crystal & symmetry & theory & magnetic moment per atom [μB/atom] \\
\hline
CrVO4-type ferric vanadate & - & HSE06 & 0.00 \\
LiNbO3-type zinc metastannate & R3c, rhombohedral & r²SCAN+rVV10 & 0.00 \\
Ti2W3C3 & R-3m, rhombohedral & r²SCAN & 0.00 \\
Cs3Ag2AuBi2 & C2/m & r²SCAN & 0.00 \\